DFT results

When CaSiAs2 (I-42d, No. 122) is calculated with MS-B86bl, the effective mass of electrons is 0.47 m₀.